Computed values

monoclinic NbBr4 [C2/m] | rev-vdW-DF2 | shortest Br-Nb interatomic distance: 2.476 Å | minimum Nb-Nb distance: 3.110 Å